The reaction [C7H8N]* + HfCl4 → Cl* + [C7H8N]HfCl3 at a full inhibitor layer of p-toluidine (bound by toluidine + OH* → C7H8N* + H2O; 4.2 per nm²) on a-HfO2 with an OH site density of 6.7 sites/nm² (1.19 nm² cell) was studied in rev-vdW-DF2//r2SCAN+rVV10 (remark: not checked against measurements; an unconfirmed saddle; one patch of a glass that a learned potential made), where its energy of the transition state with respect to the separated reactants equals 0.96 eV and its activation energy Ea referenced to the adsorbed state equals 1.31 eV. Within transition-state theory on rev-vdW-DF2//r2SCAN+rVV10, dicarbonyl(methylcyclopentadienyl)(nitrosyl)molybdenum adsorbed on amorphous Ta2O5 with 4.7 OH per nm² (1.27 nm² cell, gas at 10 Pa) (remark: not checked against measurements; one patch of a glass that a learned potential made; the slab has a lower form) is found to have a log10 θeq of the intact molecule at 250 °C, neglecting reactions of -5.2. Within transition-state theory on r2SCAN+rVV10, the reaction [C4H9S]* + SiH(NMe2)3 → NMe2* + [C4H9S]SiH(NMe2)2 (SiH(NMe2)3 = tris(dimethylamino)silane) at a full inhibitor layer of butanethiol (bound by BuSH → C4H9S* + ½ H2; 5.7 per nm²) on bare Ru(0001) surface (1.57 nm² cell, gas at 10 Pa) (remark: not checked against measurements; from a constrained structure, not a true saddle; with estimated vibrations) is found to have a log10 of the prefactor of the reaction from the adsorbed state in s⁻¹ at 250 °C of 10.4 and a decadic logarithm of the rate coefficient in s⁻¹ for reaction out of the adsorbed state at 250 °C of -50.3. Within transition-state theory on ωB97M-V//r2SCAN+rVV10, the reaction O-[C3H9Si]* + TiBr4 → O-TiBr3* + [C3H9Si]Br at a full inhibitor layer of (dimethylamino)trimethylsilane (bound by SiMe3(NMe2) + H* → SiC3H9* + C2H7N; 2.8 per nm²), less one molecule per cell, on a-SiO2 with an OH site density of 4.1 sites/nm² (1.45 nm² cell, gas at 10 Pa) (remark: not checked against measurements; one patch of a glass that a learned potential made; the slab has a lower form; with estimated vibrations) is found to have a common logarithm of the net per-site reaction rate in s⁻¹ at 250 °C, competition from other reactions ignored of -11.8, a common logarithm of the net per-site reaction rate in s⁻¹ at 400 °C, competition from other reactions ignored of -9.2 and a common logarithm of the net per-site reaction rate in s⁻¹ at 550 °C, competition from other reactions ignored of -7.6. The reaction Hf(NMe2)4 → C8H23HfN4* + H* (by C-H scission, on the surface's metal atoms; Hf(NMe2)4 = tetrakis(dimethylamido)hafnium) at a full inhibitor layer of butanethiol (bound by BuSH → C4H9S* + ½ H2; 5.0 per nm²), less one molecule per cell, on 0.50 ML O/Mo(110) in the (2×1) phase (3-fold hollow sites) (1.82 nm² cell) was studied in rev-vdW-DF2//r2SCAN+rVV10 (remark: not checked against measurements; a product has no bond to the surface, and might desorb; the inhibitors move aside, over an unknown barrier; the reference layer relaxed to a lower form), where its reaction energy with the products still adsorbed, referenced to the separated reactants equals 0.62 eV. The reaction N-H* + MoO2Cl2 → N-MoO2Cl* + HCl on NH2/H-terminated Si(100)-(2×1) (one of each per dimer, all NH2 on the same side of the dimer row) (1.18 nm² cell, gas at 10 Pa) was studied in transition-state theory on rev-vdW-DF2//r2SCAN+rVV10 (remark: this method missed its lab check on sticking probabilities; the adsorbed by-product has given its proton to another atom), where its log10(k_rev/s⁻¹) at 250 °C equals 10.5. The reaction HfCl4 → HfCl3* + Cl* at a full inhibitor layer of 1-octanethiol (bound by OctSH → C8H17S* + ½ H2; 6.1 per nm²), less one molecule per cell, on bare W(110) surface (1.48 nm² cell) was studied in rev-vdW-DF2//r2SCAN+rVV10 (remark: not checked against measurements; the inhibitors move aside, over an unknown barrier), where its reaction energy with the products still adsorbed, referenced to the separated reactants equals -0.12 eV. Within transition-state theory on r2SCAN+rVV10, the reaction MoCl5 → MoCl4* + Cl* at a full inhibitor layer of butylphosphonic acid (bound by BuPO3H2 → PC4H10O3* + ½ H2; 5.4 per nm²), less one molecule per cell, on bare Cu(111) surface (1.48 nm² cell, gas at 10 Pa) (remark: not checked against measurements; each molecule is taken to wait as the bound ion; from a constrained structure, not a true saddle; the adsorbed precursor is ionized, so this holds only at about one per cell; the inhibitors move aside, over an unknown barrier; the product can fall back, so it assumes a further step that takes 1 s; the reference layer relaxed to a lower form; the top may be a constrained point on the way into the layer; with estimated vibrations) is found to have a common logarithm of the net per-site reaction rate in s⁻¹ at 250 °C, competition from other reactions ignored of 0.0. Within rev-vdW-DF2//r2SCAN+rVV10, the reaction Cl* + Hf(NEtMe)4 → NEtMe* + HfCl(NEtMe)3 (Hf(NEtMe)4 = tetrakis(ethylmethylamido)hafnium) on β-Si3N4(0001) covered with Cl (6.0 nm⁻²) and NH (6.0 nm⁻²) (1.50 nm² cell) (remark: r2SCAN+rVV10 missed its lab check on barriers) is found to have an activation energy Ea referenced to the adsorbed state of 2.43 eV and an energy of the transition state with respect to the separated reactants of 1.84 eV. The reaction Ge2H6 → GeH3* + GeH3* on bare (100)-oriented Ge surface reconstructed into a p(2×2) pattern of tilted dimers (1.28 nm² cell, gas at 10 Pa) was studied in transition-state theory on r2SCAN+rVV10 (remark: this method missed its lab check on sticking probabilities; a lower path may exist; an approximate top, which may be no true saddle), where its Arrhenius activation energy for reaction from the adsorbed state (250 °C) equals 0.56 eV, its log10 of the prefactor of the reaction from the adsorbed state in s⁻¹ at 250 °C equals 12.2, its decadic logarithm of the rate coefficient in s⁻¹ for reaction out of the adsorbed state at 250 °C equals 6.8, its log10(k_rev/s⁻¹) at 250 °C equals -7.1 and its log10 of the probability of reaction per gas-surface collision at 250 °C equals -4.1. Within optB88-vdW//r2SCAN+rVV10, MoO2Cl2 adsorbed on bare NiSi(010) surface, indexed in Pnma with b as the shortest axis (1.13 nm² cell) (remark: not checked against measurements; a structure isn't fully relaxed; includes a rearrangement of the surface; the adsorbed molecule has a nearly broken bond; the slab has a lower form) is found to have a molecular ΔE_ads (negative for binding) of -2.98 eV. Within ωB97M-V//r2SCAN+rVV10, the reaction O-H* + HfCp(NMe2)3 → O-Hf(C5H5)(NMe2)2* + HNMe2 (HfCp(NMe2)3 = (cyclopentadienyl)tris(dimethylamido)hafnium) on hexagonal La2O3(0001) surface with a hydroxyl density of 10.0 OH/nm² (1.20 nm² cell) (remark: r2SCAN+rVV10 missed its lab check on barriers; includes a rearrangement of the surface; the slab has a lower form; the surface has many forms, and lower ones may exist) is found to have an activation energy Ea referenced to the adsorbed state of 0.35 eV. Within transition-state theory on r2SCAN+rVV10, the reaction [CH3O3S]* + MoCl5 → Cl* + [CH3O3S]MoCl4* at a full inhibitor layer of methanesulfonic acid (bound by MeSO3H → CH3SO3* + ½ H2; 5.6 per nm²) on clean TiN(100) (1.78 nm² cell, gas at 10 Pa) (remark: not checked against measurements; from a constrained structure, not a true saddle; with estimated vibrations) is found to have a log10 of the probability of reaction per gas-surface collision at 400 °C of -32.2. Co(CO)3(NO) adsorbed on bare Co(0001) surface (0.84 nm² cell) was studied in transition-state theory on rev-vdW-DF2//r2SCAN+rVV10 (remark: this method missed its lab check on desorption), where its activation energy of non-dissociative desorption at 250 °C (Arrhenius) equals 2.55 eV, its log10 of the molecular desorption rate constant in s⁻¹ at 150 °C equals -11.8, its log10 of the molecular desorption rate constant in s⁻¹ at 250 °C equals -5.9, its log10 of the molecular desorption rate constant in s⁻¹ at 350 °C equals -2.0 and its log10 of the molecular desorption rate constant in s⁻¹ at 450 °C equals 0.8. Within RPBE//r2SCAN+rVV10, the reaction Ru(acac)3 → C15H20O6Ru* + H* (by C-H scission; Ru(acac)3 = tris(acetylacetonato)ruthenium) on bare Pt(111) (1.67 nm² cell) (remark: not checked against measurements; its electronic state is in doubt) is found to have a reaction energy with the products still adsorbed, referenced to the separated reactants of 1.28 eV. Within r2SCAN+rVV10, the reaction MoOCl3* + H2 → MoHOCl2* + HCl on amorphous TiO2 with 4.1 OH per nm², carrying the product of O-H* + MoOCl4 → O-MoOCl3* + HCl (1.46 nm² cell) (remark: an unconfirmed saddle; one patch of a glass that a learned potential made) is found to have a dTS(H–Cl) of the bond formed in the reaction of 1.54 Å, a dTS(Mo–H) of the bond formed in the reaction of 1.84 Å, an interatomic H–H distance at the TS for a bond that breaks of 0.99 Å, a dTS(Ti–Cl) of the bond cleaved in the reaction of 2.67 Å, a dTS(Mo–Cl) of the bond cleaved in the reaction of 3.80 Å and a TS imaginary frequency (lower bound) of 54 cm-1.